First-principles data

In4TeSeS2 in P3m1, +1% biaxial strain in the (0001) plane by PET-MAD-S 1.6+D3(BJ) (machine-learned potential) => energy relative to the unstrained cell 1.429 meV/atom, mean in-plane stress, positive in tension 0.774 GPa
C1 N3 Nb2 Ta2 in No. 139, +1.5% biaxial strain in the (001) plane by GGA-PBEsol => volume 11 Å³/atom
Ag1 Al9 Cu1 Ir1 in No. 99, +2.25% biaxial strain in the (001) plane by PBEsol+SOC => density of states within about 0.4 eV of the Fermi level 0.354 states/eV per atom
Ag2 Cu1 Ir3 in No. 156 by PET-OMat-S (machine-learned potential) => volume 15 Å³/atom